First-principles data

* CaMgTe2 (Pmc21): r²SCAN+rVV10 net magnetic moment μ 0.00 μB/atom
* KGe₂N₃ (Cmc2₁, #36): r2SCAN electron band mass 0.27 m0